First-principles data

formula & symmetry & system & theory & remark & result \\
\hline
Cu2O(100) with 5.6 bridging OH per nm² (a model of copper's native oxide) & - & reaction Ru(EtCp)2 → Ru(EtCp)* + EtCp* (Ru(EtCp)2 = bis(ethylcyclopentadienyl)ruthenium), 1.43 nm² cell, gas at 10 Pa & transition-state theory on rev-vdW-DF2//r²SCAN+rVV10 & this method missed its lab check on sticking probabilities; the saddle may be that of another motion; with estimated vibrations & log10(k/s⁻¹) from the adsorbed state at 250 °C -18.5 \\
bare RuAl(110) & - & C atom (bonded to 3 C, and to Ru of the surface) of intact adsorbed Ru(EtCp)2, coverage 1.00 per nm² & r²SCAN on r²SCAN+rVV10 geometries & partly dissociated, with a bond stretched by over 18%; at best metastable, as a reacted form is lower & atoms-in-molecules (AIM) charge on C in the ground state -0.10 e; net Bader charge of the core-ionized carbon atom, core-hole charge included -1.15 e; ΔN$_{Bader}$ of the adsorbate (core-hole state minus ground state, overestimates charge transfer) 0.91 \\
CH$_{3}$NH$_{2}$ adsorbed on HfN(100) exposing both Hf and N atoms & - & - & optB88-vdW//rev-vdW-DF2 & the same calculation in rev-vdW-DF2 missed its lab check; the program warned about an electronic state & adsorption energy ΔE$_{ads}$ (exothermic negative) -1.28 eV; formation energy (gas-phase references: CH$_{4}$, NH$_{3}$, H$_{2}$) -0.25 eV \\
bare amorphous InGaZnO4 & - & S atom (in C2H5S; bonded to C, and to 2 Zn of the surface) of reacted EtSH (split into C2H5S (on Zn) and H (on O)), coverage 0.86 per nm² & HSE06 ΔSCF on r²SCAN+rVV10 geometries & not checked against measurements; one small patch, and a learned potential made the glass; other products may be lower & shift in sulfur 2p3/2 binding energy from that of sulfur bonded to hydrogen and carbon in ethanethiol vapour -0.99 eV \\
rearranged form of bare C54-TiSi2(001), after adsorbing 11.5 Cl per nm² & - & reaction HCl(g) → Cl(surface) + 1/2 H2(g), 1.57 nm² cell & RPBE//r²SCAN+rVV10 & not checked against measurements; a rebuilt layer, which a real surface needn't reach & average reaction energy from zero to this coverage -0.81 eV \\
ferroelectric lithium niobate & - & point defect Na$_{\mathrm{Li}}$ & r²SCAN & this charge state isn't settled & r$_{min}$(Na–O), charge state q = +4 2.12 Å; Na off-site displacement, q = +4 0.23 Å; r$_{min}$(Na–O), charge state q = +3 2.09 Å; Na off-site displacement, q = +3 0.60 Å \\
the gas-phase reaction BMe2(Me-amd) → BMe2 + Me-amd & - & Me-amd: N,N'-dimethylacetamidinato & CCSD(T)//PBE0-D3(BJ) & not checked against measurements; the program warned about an electronic state & bond dissociation energy at 298 K (as an enthalpy) 518.1 kJ mol⁻¹ \\
zinc-blende InP & F-43m & Ag on In's site, charge -2 & r²SCAN & - & on-site IFC of Ag (isotropic) 4.3 eV/Å² \\